DFT-r2SCAN run on Mg2Rh3As (space group R-3m) finished: width of hyperbolic range = 0.00 eV, mean interband ε2 from 800 to 2500 nm = 39
DFT-r2SCAN run on Mg4Au5Sb (magnesium gold antimonide) (space group P4/mmm) finished: interband ε2 (3 eV) = 5.8, interband ε2 (5 eV) = 3.4
DFT-HSE06 run on CaAl2Si2O8 (space group P-3c1) finished: computed least direct gap = 6.64 eV, computed band gap with spin-orbit coupling = 6.64 eV
DFT-r2SCAN run on LaRu2Sb2 (lanthanum ruthenium antimonide) (space group I4/mmm) finished: absorption of a small sphere in water (400 to 700 nm) = 15 μm²/μm³, absorption of a small sphere in water (700 to 1350 nm) = 6.9 μm²/μm³
DFT-HSE06 run on HgZrTeO6 (space group P-31c) finished: computed band gap = 2.89 eV
r2SCAN+rVV10 run on C13H12O2 (space group P-1) finished: elastic constant (C44) = 4.4 GPa, elastic constant (C55) = 10.6 GPa, elastic constant (C66) = 6.1 GPa, elastic constant (C14) = 0.4 GPa, elastic constant (C15) = 1.1 GPa, elastic constant (C16) = 3.7 GPa
DFT-r2SCAN run on La9Sn3C2 (lanthanum tin carbide) (space group P-3m1) finished: states at the Fermi level per eV per atom of its element (La 5d) = 0.90, states at the Fermi level per eV per atom of its element (La 4f) = 0.11, states at the Fermi level per eV per atom of its element (Sn 5s) = 0.010, states at the Fermi level per eV per atom of its element (Sn 5p) = 0.28, states at the Fermi level per eV per atom of its element (C 2p) = 0.11
DFT-r2SCAN run on ScTaNbO6 (scandium tantalum niobium oxide) (space group P4_2nm) finished: volume = 11.9 Å³ per atom